compound	space group	system	theory	remark	result	experiment
tetrataenite (NiFe)	-	+2% uniaxial strain along [001]	MACE-MPA-0 (machine-learned potential)	-	lowest optical phonon at the zone centre (negative if imaginary) 160.9 cm⁻¹	-
TiNiSi4	Amm2	at 5 GPa	MACE-MPA-0 (machine-learned potential)	-	volume 12.6 Å³/atom	-
NaCl-type NaI	-	-4.5% uniaxial strain along [111], other dimensions held	MACE-MPA-0 (machine-learned potential)	-	energy relative to the unstrained cell 5.470 meV/atom; uniaxial stress, positive in tension -1.147 GPa	-
orthorhombic SrCaSn2O6	Pmma, #51	Pmma order with 33% unlike pairs	hybrid DFT (HSE06)	-	calculated band gap 3.64 eV	-
monoclinic Ag2PbO2	C2/c, #15	+3% biaxial strain in the (001) plane	CHGNet 0.3.0 (machine-learned potential)	-	energy relative to the unstrained cell 2.837 meV/atom; mean in-plane stress, positive in tension 0.675 GPa	-
tetragonal TiNbO4	I-4m2, #119	+3.6% biaxial strain in the (001) plane	LAK	-	density of states within about 0.2 eV of the Fermi level 0.359 states/eV per atom; spin polarisation near the Fermi level 75.31 %; largest spin moment on one atom 0.511 μB	-
CuSrH3	Pm-3m	-	PET-OMat-S (machine-learned potential)	-	longitudinal speed of sound in a polycrystal 5.002 km/s; transverse speed of sound in a polycrystal 2.915 km/s; elastic Debye temperature 437.5 K	-
La-123 (Ba2LaCu3O7)	-	+1.5% biaxial strain in the (001) plane	DFT-PBEsol	doubtful	density of states within about 0.4 eV of the Fermi level 0.383 states/eV per atom; energy relative to the unstrained cell 4.654 meV/atom	-
orthorhombic Sn2GeSiO8	Cmmm, #65	+2.4% uniaxial strain along [001], other dimensions held	DFT-PBEsol	doubtful	mean electronic relative permittivity 4.575; long-wavelength refractive index (mean over directions) 2.139	-
bcc Ta	-	-	DFT-PBEsol	-	density of states within about 0.2 eV of the Fermi level 1.308 states/eV per atom; mean Fermi velocity 6.102 10⁵ m/s; shear modulus (Hill average) 71.60 GPa; Young's modulus (Hill average) 192.7 GPa; elastic constant C11 289.4 GPa; elastic constant C12 167.2 GPa	shear modulus 69 GPa (0 K), Young's modulus 190 GPa (wire, 0.08 mm diameter), C11 261 GPa (bcc), C12 156 GPa (bcc)
monoclinic VPtTe4	P2/m, #10	-0.8% uniaxial strain along [100]	PBE+D3(BJ)	-	net moment 0.27 μB/atom	-
trigonal ZrVN2	P-3m1, #164	-1.5% biaxial strain in the (0001) plane	DFT-PBEsol	without LO-TO splitting	top optical phonon 602 cm-1	-